Calculated properties

formula, symmetry, functional, result
Mg2Ni3Be, "P63/mmc, hexagonal", DFT (r2SCAN), net magnetization 0.00 μB/atom
Cs2NaNiF6, "C2/m, monoclinic", r²SCAN+U, formation energy from the elements -2.65 eV per atom